Simulation summary

formula  space group  case  theory  remark  result
H-transfer step from adsorbed CH4 to the Ru(0001) surface, CH4* → CH3* + H*  -  -  optB88-vdW//rev-vdW-DF2  the same calculation in rev-vdW-DF2 missed its lab check  activation barrier from the adsorbed reactant 0.75 eV; energy of the transition state relative to the gas-phase reactant 0.59 eV
(101)-oriented α-cristobalite SiO2 with 4.9 single surface silanol groups per square nanometer  -  etch step (*O)3Si(CF3) + HF(g) → (*O)2SiF(CF3) + *OH (HF breaking the Si-O back bond), periodic slab with a lateral area of 1.63 nm²  r²SCAN+rVV10  -  Si-F distance at the transition state (a bond that the reaction forms) 1.99 Å; O-H distance at the transition state (a bond that the reaction forms) 1.16 Å; F-H distance at the transition state (a bond that the reaction breaks) 1.20 Å; Si-O distance at the transition state (a bond that the reaction breaks) 1.78 Å; lower bound on the transition state's imaginary frequency 564 cm-1
low-density a-InGaZnO4 (ρ = 5.24 g/cm³)  -  In atom (bonded to 5 O; 3.38 Å from the defect) at interstitial H (charge +1; as a hydroxyl; nearest metals Zn at 2.5 Å, Zn at 2.5 Å, In at 2.8 Å, In at 2.8 Å and Ga at 2.9 Å)  r2SCAN  such values missed their lab check, which had only other elements; a learned potential made the glass; includes a lasting rearrangement of the glass; the sign means little, as η is near 1  quadrupole coupling C_Q of ¹¹⁵In -200 MHz; field-gradient asymmetry η 0.93
polar orthorhombic (Pca21) Hf0.5Zr0.5O2 with Ge on 6.25% of the cation sites  -  one Hf15Zr15Ge2O64 quasi-random supercell as a single-domain (001) film, equibiaxial strain of -2%, Voigt axes set with 1 on the long axis and 3 on the polarization vector counted from the fluorite structure  r²SCAN+rVV10  -  clamped-ion piezoelectric constant e33 0.64 C/m²; internal-strain part of the piezoelectric constant e33 -1.80 C/m²; clamped-ion elastic constant C33 463 GPa
monoclinic ZrO2  -  As(O), +1 charge state, on the oxygen site with 3 zirconium neighbors between 2.05 and 2.16 Å  r2SCAN  -  Bader charge of O (mean over 2 atoms 2.9 Å from the defect's centre) -1.35 e; Bader charge of Zr (one atom 3.2 Å from the defect's centre) 2.56 e; Bader charge of O (one atom 3.3 Å from the defect's centre) -1.31 e; Bader charge of O (one atom 3.4 Å from the defect's centre) -1.35 e; Bader charge of O (one atom 3.5 Å from the defect's centre, the lower in value of 2 sorts there) -1.36 e; Bader charge of O (one atom 3.5 Å from the defect's centre, the higher in value of 2 sorts there) -1.29 e
SiH3OC(CH3)(CHC(CH3)(O)) adsorbate on the Ni/Si-terminated (111) surface of NiSi  -  -  rev-vdW-DF2  this method missed its lab check; a lower, chelated state may have been missed  adsorption energy (negative if bound) -2.13 eV; formation energy (against CH4(g), H2O(g), SiH4(g) and H2(g)) 3.02 eV
5-layer stack of MoS2 in AbA BaB CbC BcB CbC stacking  -  stacking sequence read from the bottom up, capital letters denote anions  LDA  not checked against measurements  spacing between the facing atomic planes of layers 1 and 2 (from the bottom) 2.924 Å; spacing between the facing atomic planes of layers 2 and 3 (from the bottom) 2.896 Å; spacing between the facing atomic planes of layers 3 and 4 (from the bottom) 2.928 Å; spacing between the facing atomic planes of layers 4 and 5 (from the bottom) 2.925 Å
O diffusion into the Al-terminated Al3Ta(110) surface  -  1.4 O atoms per nm², from the lowest-energy adsorption site to the lowest-energy subsurface site at depth ≤ 2.15 Å  rev-vdW-DF2 + harmonic transition-state theory  not checked against measurements  log10 of the rate constant in s⁻¹ (200 °C) -13.7; log10 of the rate constant in s⁻¹ (300 °C) -9.1; log10 of the rate constant in s⁻¹ (400 °C) -5.8
a shorted capacitor of polar (Pca21) Hf0.5Zr0.5O2 (001) between W(111) electrodes  -  8 cation planes thick, ordered alloy, bcc W strained to fit the film, abrupt single-domain model, polarization counted from cubic fluorite  TASK on r²SCAN+rVV10 geometries  the same calculation in HSE06 missed its lab check; the electrode is strained by up to 6.7%  electron barrier (interface that the polarization points away from) 1.84 eV; electron barrier (interface that the polarization points toward) 2.55 eV; hole barrier (interface that the polarization points away from) 3.52 eV; hole barrier (interface that the polarization points toward) 2.81 eV
Mn at the Σ19 (116)[1-10] symmetric tilt grain boundary in bcc Mo  -  one solute atom per 0.61 nm²  PBEsol  only its sign in r2SCAN was checked against measurements  Rice-Wang change in the work of separation per solute atom (negative if embrittling) (solute left where the cleavage finds it) 0.67 eV
niobium nitride (NbN)  Fm-3m  tensile loading in the [100] direction, uniaxial stress state  r2SCAN  in r2SCAN the structure is unstable, or nearly so, even before it's strained  transverse strain (perpendicular to the load and to [010], at 15% tensile strain) -2.5 %
the second transition state in the aqueous cleavage of the Si-N bond of Si(NH2)3-N(SiH3)2 (a cluster model of silicon nitride) by HF2⁻ with NH4⁺  -  3 further explicit waters, etchant at 1 mol/L, its parts already together, associative path; at this point: 2 H transfers  ωB97M-V/SMD//B3LYP-D4  -  Si-N Wiberg bond order (bond to the leaving group) 0.73; intrinsic atomic orbital charge on the central Si 1.77 e; intrinsic atomic orbital charge on the leaving N -1.32 e
gaseous HfHF2⁻  -  singlet, anion of: difluorohydridohafnium  ωB97X-D3(BJ)  -  harmonic wavenumber (mode 1 of 6 in ascending order) 104 cm-1; harmonic wavenumber (mode 2 of 6 in ascending order) 174 cm-1; harmonic wavenumber (mode 3 of 6 in ascending order) 339 cm-1; harmonic wavenumber (mode 4 of 6 in ascending order) 570 cm-1; harmonic wavenumber (mode 5 of 6 in ascending order) 572 cm-1; harmonic wavenumber (mode 6 of 6 in ascending order) 1369 cm-1
unsupported (100) nanosheet comprising 6 cationic layers of orthorhombic Pca21-Hf0.5Zr0.5O2  -  [001] polar axis, layer-by-layer Hf/Zr ordering, peroxide-type O adsorption on both faces (2 added O per face per 26 Å²)  r²SCAN+rVV10  not checked against measurements  mean bond length of peroxide O bound to 2 cations (at the polarization's negative face) 2.14 Å; mean Bader charge of peroxide O bound to 2 cations (at the polarization's negative face) -0.69 e
amorphous silicon oxycarbide with 9% C and no H (modelled as Si42C10O64)  -  reaction Si-O + H2O → Si-OH + H-O of one molecule with one Si-O bond, at one 1.63 Å bond picked as typical, with the attacked Si bonded to 4 O, and the leaving O to 2 Si at an angle of 134° to the bond  rev-vdW-DF2 on r²SCAN+rVV10 geometries  the same calculation in r2SCAN+rVV10 missed its lab check on reaction energies; the glass is a bond-switching model; the attacked bond doesn't fully break  reaction energy (from the free gas and the empty glass, negative if favourable) 0.63 eV
aluminum nitride (AlN)  P63mc  substitutional Mg on the Al site at a pure-screw threading dislocation (b = c), b = [0001], line direction [0001], lowest-energy core found, one defect every 10.0 Å along the line  r2SCAN  -  distance from Mg to its nearest atom (in the bulk, charge -1) 2.02 Å; Löwdin charge of Mg (in the bulk, charge -1) 1.65 e
Ge (Fd-3m) with B on 1.56% of the Ge sites (6.8×10²⁰ cm⁻³)  -  periodic array of neutral dopants, at the undoped r2SCAN lattice, no spin-orbit coupling, conduction band edge taken at L  r2SCAN  not checked against measurements  band velocity relative to the undoped band's (corrected for the array's band folding, at the Fermi surface) 0.99; spectral weight kept by the unfolded band (at the Fermi surface) 99 %; share of the band on B (at the Fermi surface) 1.2 %; share of the band on the replaced atom before doping (at the Fermi surface) 1.6 %
Al-doped, O-deficient anatase TiO2 (2 Al_Ti + 1 V_O in 16 f.u.)  -  most stable configuration found, cell and ions fully relaxed, P2/m symmetry  HSE06 on r²SCAN+rVV10 geometries  not checked against measurements; its symmetry isn't settled  calculated band gap 3.92 eV
the gas-phase reaction SnMe3(iPr) → SnHMe3 + propene  -  -  ωB97M(2)//PBE0-D3(BJ)  not checked against measurements  activation enthalpy at 298 K (one step) 335.6 kJ/mol
m-HfO2  -  (H(i)–Al(Hf)) defect complex, charge +1, spin 1/2, about C1 symmetry, nucleus: O with 1 Al at 1.99 Å and 3 Hf at 2.21 to 2.61 Å, 2.47 Å from the atom with the most spin  DD-PBE0 on HSE06 geometries  a lower, rearranged state exists  isotropic ¹⁷O hyperfine coupling a -20.3 MHz; axial ¹⁷O hyperfine coupling b (A∥ = a + 2b) -19.9 MHz; quadrupole coupling eQVzz/h of ¹⁷O -2.31 MHz; net spin on the atom (in its Voronoi cell) 0.119 electrons
Si(OEt)4 adsorbed on amorphous Al2O3 with 7.2 F per nm²  -  non-dissociative adsorption, θ = 0.45 nm⁻²  HSE06-D3//r²SCAN+rVV10  not checked against measurements; one small patch, and a learned potential made the glass; the surface is metastable, as it has a lower form  adsorption energy (negative if bound) -2.17 eV
bixbyite In2O3  Ia-3  (Si(In)–N(O)) defect complex, charge 0, C1 symmetry, local vibrational mode: the 6th highest of 7 found about its light atoms, in a phonon gap  r2SCAN  the structure may be metastable in r2SCAN  share of the mode's kinetic energy (on an O 1.72 Å from the defect's Si, the higher in share of 2 such) 0.22; share of the mode's kinetic energy (on the defect's Si) 0.12; share of the mode's kinetic energy (on an O 1.72 Å from the defect's Si, the lower in share of 2 such) 0.11; share of the mode's kinetic energy (on an O 1.71 Å from the defect's Si) 0.09; share of the mode's kinetic energy (on an In 2.23 Å from the defect's N) 0.04; share of the mode's kinetic energy (on the defect's N) 0.04
Ba-doped SrTiO3 perovskite (3 Ba replacing Sr per 8 f.u.)  -  one quasi-random cell, stress-free, space group Cm, pseudocubic axes a ≤ b ≤ c, single domain at 0 K and fixed strain  r²SCAN+rVV10 with PBEsol's Born charges and ε∞  this method missed its lab check; functionals disagree over twofold along one direction; the cell is polar, so this may be a frozen ferroelectric's response; omits the quantum motion that keeps real SrTiO3 non-polar  mean static permittivity 142; static permittivity along a 144; static permittivity along b 142; static permittivity along c 142
non-crystalline In–Ga–Zn oxide with [In]:[Ga]:[Zn] = 1:1:4  -  O atom (neighbours Ga at 1.87 Å (which has 4 O), Zn at 1.98 Å (3 O), Zn at 2.01 Å (5 O), Zn at 2.15 Å (4 O); 2.55 Å from the defect) at an O vacancy holding one H (charge +1; as H on metal; the missing O was bonded to 1 In and 3 Zn; nearest metals Zn at 1.9 Å, Zn at 1.9 Å, Zn at 1.9 Å, In at 2.4 Å and Zn at 3.4 Å)  LAK on r²SCAN geometries  such values missed their lab check; a learned potential made the glass; the sign means little, as η is near 1  quadrupole coupling C_Q of ¹⁷O -3.42 MHz; field-gradient asymmetry η 0.92
Si substituting for Ti at the (101) twin boundary in C54 TiSi2  -  1.24 solute atoms per nm², with a the shortest axis and c the longest  PBEsol + Landauer transport  the same calculation in r2SCAN missed its lab check on pure metals' clean boundaries; may not be converged  specific resistance added to the clean boundary's 0.309 fΩ m²; specific resistance 1.28 fΩ m²; mean electron reflection probability 45.1 %; Landauer conductance per area 0.3527 ×10¹⁵ S/m²
isolated neutral P–Ta diatomic system  -  spin-polarized (unrestricted), lowest state found  scalar-relativistic Hartree-Fock  unlike r2SCAN's  net number of unpaired spins (0.25 Å apart) 2; net number of unpaired spins (1 Å apart) 4; net number of unpaired spins (1.1 Å apart) 4; net number of unpaired spins (1.2 Å apart) 4; net number of unpaired spins (1.5 Å apart) 4; net number of unpaired spins (1.8 Å apart) 2
amorphous GaZnO_x (Ga/Zn = 5/1)  -  Ga atom (bonded to 5 O; 3.08 Å from the defect) at interstitial H (charge -1; as a hydroxyl; nearest metals Ga at 2.3 Å, Zn at 2.8 Å, Ga at 3.0 Å, Ga at 3.1 Å and Ga at 3.1 Å)  HSE06 on r²SCAN geometries  such values missed their lab check; a learned potential made the glass; metals trap two of the electrons, and in HSE06 such forms are almost never as stable as charge +1  quadrupole coupling C_Q of ⁷¹Ga 21.2 MHz
zinc-blende BP  F-43m  Ge on P's site, charge -1, no free-carrier scattering, 1e20 defects/cm³  PBEsol (partly with r²SCAN force constants) + T-matrix and Boltzmann transport  the same calculation in r2SCAN missed its lab check on dopants that give free carriers  reduction of the lattice thermal conductivity at 300 K 60 %; added thermal resistivity at 300 K 3.0 m K/kW
Si3N4 on (001) silicon  -  Si atom (bonded to 1 N at 1.87 Å and 3 Si at 2.35 to 2.43 Å; 1.9 Å from the defect's centre; 2.3 Å into the Si from the interface) at an N dangling bond (backed by two Si) (charge +1; 0.7 Å into the Si from the interface) in a stack  r²SCAN ΔSCF on HSE06 geometries  atoms' shifts narrowly missed their lab check; one small model of the interface; the frozen core made Si's shifts 12% too large in test molecules  core-level Si 2p binding-energy shift (relative to the mean line inside the Si without the defect) 1.37 eV
Rh  Fm-3m  Ru(Rh)  LAK + defect scattering theory  -  residual resistivity in the dilute limit 0.542 μΩ cm per at.%
the aqueous cleavage of the Si-O bond of Si(CH3)(OH)2-OSi(OH)3 (a cluster model of a low-k organosilicate) by water  -  3 further explicit waters, in pure water, associative path  ωB97M-V/C-PCM//B3LYP-D4  this method missed its lab check; the change with temperature is unreliable  log10 of the Eyring rate per bond in s⁻¹ (80 °C, in pure water) -4.6; log10 of the Eyring rate per bond in s⁻¹ (160 °C, in pure water) -3.3
amorphous Si3N4 surface with 4.3 NH2 nm⁻² and 4.3 NH nm⁻²  -  reaction N-H* + HBpin → N-B(pin)* + H2 (HBpin = pinacolborane), 1.16 nm² slab cell, gas phase at 10 Pa  transition-state theory on ωB97M-V//r²SCAN+rVV10  r2SCAN+rVV10 missed its lab check on sticking probabilities; its edge-sharing tetrahedra may be unusually reactive; one patch of a glass that a learned potential made; the slab has a lower form  log10 of the net rate per site in s⁻¹, ignoring competing reactions (150 °C) -4.3; log10 of the net rate per site in s⁻¹, ignoring competing reactions (250 °C) -3.8; log10 of the net rate per site in s⁻¹, ignoring competing reactions (350 °C) -3.5; log10 of the net rate per site in s⁻¹, ignoring competing reactions (450 °C) -3.2